Task: estimate the GGA-PBEsol result for ScInSi2O7 (C2).
Answer: reciprocal of the direction-averaged inverse hole effective mass 2.216 m_0

Q: What does GFN1-xTB (tight binding) give for W3MoS8 (#44) (-1% (010) biaxial strain)?
A: The reciprocal of the direction-averaged inverse hole effective mass is 0.781 m_0, the strain energy per atom is 2.447 meV atom⁻¹ and the average in-plane normal stress (+ tensile, − compressive) is -2.334 GPa.